{"compound": "CZr", "space_group": "Fm-3m", "system": "F bound to the C vacancy, F at a site neighboring 6 Zr", "method": "r2SCAN", "shortest F-Zr distance [Å]": 2.49, "distance of F from the nearest ideal C site (a vacated one) [Å]": 0.00}